Computed values

Task: estimate the optB88-vdW result for NbRu3Si4 (space group R3).
Answer: calculated band gap 0.00 eV